1. ordered PbS₀.₅Se₀.₅ in C2/m, -1% (001) biaxial strain: PET-OMAD-S (machine-learned potential) volume 26.8 Å³/atom
2. intermetallic AgCu in Amm2: HSE06 lowest optical phonon at the zone centre (negative if imaginary) -56.51 cm⁻¹
3. TeO₃ in R3̄c: HSE06 (remark: doubtful: it includes the strain energy of another functional's geometry) energy of formation -0.85 eV/atom; vs observed: formation enthalpy -83.6 kcal/mol
4. WAlO₄ (tungsten aluminum oxide) in C2/m, -2% (001) biaxial strain: PET-OMAD-S+D3(BJ) (machine-learned potential) (remark: without LO-TO splitting) top optical phonon 896 cm-1
5. AlGaTe₃ (aluminum gallium telluride) in P2₁/m: r2SCAN+D3(BJ) mean distance from the Al site to its 5 nearest neighbours 2.736 Å
6. LaBiTiAlO6 in R3: PBEsol net moment 0.05 μB/atom
7. Mg₆SnO₈ (magnesium tin oxide) in Fm3̄m: r2SCAN lowest optical phonon at the zone centre (negative if imaginary) 178.8 cm⁻¹, mean electronic relative permittivity 3.076, long-wavelength refractive index (mean over directions) 1.754, birefringence (extraordinary less ordinary index) 0.000
8. In₄Te₃N in Pm3̄m: r2SCAN density 6.670 g/cm³, mean distance to the nearest neighbour 2.987 Å, lattice constant a 5.973 Å, mean distance from Te to its 6 nearest neighbours 2.987 Å, mean distance from N to its 6 nearest neighbours 2.987 Å
9. NbLi₂PO₆ in R3̄: r2SCANh computed band gap 4.54 eV
10. Pb₂SbI in R3̄m: PBEsol computed band gap 0.00 eV
11. intermetallic Ir₂CoNi in C2/m, uniaxial strain ε = -0.75% along [100]: N12 density of states within about 0.2 eV of the Fermi level 1.487 states/eV per atom, mean Fermi velocity 3.041 10⁵ m/s, spin polarisation near the Fermi level -12.94 %, largest spin moment on one atom 1.285 μB, energy relative to the unstrained cell 1.023 meV/atom, uniaxial stress, positive in tension -3.215 GPa
12. BeHgZnTe₃ (beryllium mercury zinc telluride) in Imm2: HSE06 energy of formation -0.42 eV/atom